C6H8AuN3 in C2/m by hybrid DFT (HSE06) => computed band gap 2.42 eV
Mn(SO4)2·2H2O in P-1 by hybrid DFT (HSE06) => computed band gap 3.06 eV
O12 Rh1 Sr4 Ti3 in C2/m by hybrid DFT (HSE06) => computed band gap 0.71 eV
As2 O6 Sr1 in P-31m by GW (G0W0 from r2SCAN) => computed band gap 6.56 eV